Simulation summary

When WC-type molybdenum monocarbide (uniaxial strain ε = +0.75% along [11-20]) is calculated with PET-OMat-S (machine-learned potential), the ΔE vs. the undeformed cell is 0.833 meV per atom and the longitudinal stress in uniaxial tension (+) or compression (−) is 3.690 GPa.